RbAg<sub>3</sub>Al<sub>2</sub> [Cmcm, #63], interstitial oxygen atom / BEEF-vdW / binding energy of one added O atom 3.23 eV / volume that one added O atom takes up 11.1 Å³ / change of the cell's net moment with one O atom added 0.00 μB
Ti3Pt7 [C2/m], interstitial O / DFT (r2SCAN) / binding energy of one added O atom 1.51 eV / volume that one added O atom takes up 9.4 Å³ / change of the cell's net moment with one O atom added 0.00 μB
InGa7Sb8 [F-43m], interstitial O / DFT (r2SCAN) / binding energy of one added O atom 1.39 eV / volume that one added O atom takes up 14.4 Å³ / change of the cell's net moment with one O atom added 0.00 μB